Q: What does HSE give for Ni incorporated on the Cu sublattice in AgCu₄Bi [F-43m] (site fraction 1/16)?
A: The substitution energy is 0.35 eV.

Task: estimate the SevenNet-0+D3(BJ) (machine-learned potential) result for In incorporated on the Zn sublattice (site 1 of 5) in CdZn₅SSe₅ [P3m1] (site fraction 1/15).
Answer: substitution energy 0.47 eV

Q: What does MACE-MPA-0 (machine-learned potential) give for a neutral In interstitial in La5InTe4 [I4/m] (30-atom cell, from the pure elements)?
A: The defect formation energy is 2.16 eV.

Q: What does WC give for Al incorporated on the Ga sublattice (10-fold site) in Mg₆Ga₅N [R-3c] (site fraction 1/10) (remark: doubtful: it includes the strain energy of another functional's geometry)?
A: The substitution energy is 0.40 eV.

Task: estimate the GGA-PBEsol result for N substituting for O (site 7 of 8) in Hf2ZrTiO8 [Pm] (12.5% N).
Answer: lattice constant a 5.520 Å, lattice constant b 3.277 Å, lattice constant c 6.421 Å, mean distance from the doped site to its 12 nearest neighbours 2.416 Å and change in volume per atom 1.047 %

Task: estimate the r²SCAN result for a Ga₄GeSb₂Te(100) slab [I-42m] (t_film = 6.0 Å).
Answer: ionization potential 4.86 eV

Task: estimate the HSEsol result for Ca2MoO5 [C2].
Answer: theoretical smallest direct gap 4.545 eV

Q: What does HSE give for a neutral Pt-on-Sn antisite defect (site 2 of 3) in Ca₂RhPt₃Sn₄ [P-4m2] (30 atoms per supercell, pure elements as reference) (remark: doubtful: it includes the strain energy of another functional's geometry)?
A: The defect formation energy is 0.51 eV.

Task: estimate the HSE result for a neutral Pt-on-Zn antisite defect in La₃Pt₂NiZn₃ [P-62m] (27 atoms/cell).
Answer: density of states within about 0.4 eV of the Fermi level 0.534 states/eV per atom

Q: What does HSE give for the (11-20) surface of MgYCuP2 [P3m1] (12.0 Å film)?
A: The electron affinity is 3.00 eV.

Task: estimate the r²SCAN result for an ordered Hg₀.₂Zn₀.₈S₀.₂Te₀.₈(11-20) slab [R3m] (t_film = 4.3 Å).
Answer: surface energy 0.17 J/m²

Task: estimate the PET-MAD-S 1.6 (machine-learned potential) result for Pd₇InSb₂ [I4/mmm] (remark: without LO-TO splitting).
Answer: top optical phonon 203 cm⁻¹

Task: estimate the LDA+U+SOC result for a EuCdSn(10-10) slab [P6₃mc] (t_film = 4.2 Å) (remark: doubtful: it includes the strain energy of another functional's geometry).
Answer: surface energy 1.07 J/m²

Q: What does GGA-PBEsol give for F incorporated on the O sublattice in NiPtO₃ [R-3] (site fraction 1/24) (remark: not the ground state)?
A: The largest spin moment on one atom is 1.466 μB.

Task: estimate the HSE result for the (110) surface of triclinic CuWO4 [P-1] (10.3 Å film) (remark: not the ground state).
Answer: surface energy 0.71 J/m²

Q: What does GGA-PBEsol give for Ni substituting for Co in NpCo2 [Fd-3m] (1 in 16)?
A: The density of states within about 0.4 eV of the Fermi level is 2.059 states/eV per atom, the spin polarisation near the Fermi level is 49.41 %, the net spin moment of the cell is 16.8 μB and the largest spin moment on one atom is 2.417 μB.

Task: estimate the GGA-PBEsol result for VRh [Cmmm].
Answer: energy of formation -0.40 eV per atom

Task: estimate the r²SCAN result for Se incorporated on the Cl sublattice in CsAgBr₂Cl [I4/mmm] (site fraction 1/6).
Answer: lattice constant a 7.644 Å, lattice constant c 10.63 Å, mean distance from the doped site to its nearest neighbour 2.493 Å and change in volume per atom -1.891 %

Task: estimate the GGA-PBEsol result for a thin film exposing the (010) face of V₃W₃Cr₂ (approximately 8 Å in thickness, {110}-oriented in the parent tetragonal frame, molybdenum in place of the outermost vanadium).
Answer: mean distance to the nearest neighbour 2.536 Å, height between the outermost atoms 6.472 Å and distance from a replaced site to the nearest atom of the rest of the film 2.573 Å

Q: What does r²SCAN give for an ordered In₀.₄Al₀.₆P(11-20) slab [R3m] (t_film = 4.0 Å)?
A: The mean distance to the nearest neighbour is 2.346 Å, the distance between the film's outermost nuclei is 2.734 Å and the shortest distance between two atoms is 2.277 Å.

Task: estimate the mBEEF result for a TiNb₂B₂(101) slab [P4/mbm] (t_film = 11.5 Å) (remark: doubtful: it includes the strain energy of another functional's geometry).
Answer: surface energy 3.17 J/m²

Task: estimate the PET-OMat-S+D3(BJ) (machine-learned potential) result for ordered Cd₀.₅Hg₀.₂₅Mg₀.₁₂₅Zn₀.₁₂₅Te [P1].
Answer: transverse speed of sound in a polycrystal 1.454 km/s and elastic Debye temperature 150.8 K

Task: estimate the GGA-PBEsol result for Pd₆CuIn₅ [C2/m].
Answer: density of states within about 0.4 eV of the Fermi level 0.377 states/eV per atom

Q: What does r²SCAN give for Mn₃NiSe₆ [R-3] (remark: doubtful)?
A: The theoretical band gap is 0.00 eV.